Within PET-MAD-S 1.6 (machine-learned potential), the (110) surface of AlRu4Ta2Ti (P4/mmm) (6.6 Å film) is found to have a surface formation energy of 2.63 J m-2.
The (010) surface of ordered In0.5Al0.5Se (P-1) (15.1 Å film) was studied in r2SCAN meta-GGA, where its surface formation energy equals 0.14 J m-2.
The (100) surface of ordered Rb0.8K0.2I (I4/mmm) (10.2 Å film) was studied in MACE-MPA-0 (machine-learned potential), where its surface formation energy equals 0.18 J m-2.
Within GGA-PBEsol, the (100) surface of InPt2SrSb (P2_1/m) (9.4 Å film) is found to have a surface formation energy of 0.82 J m-2.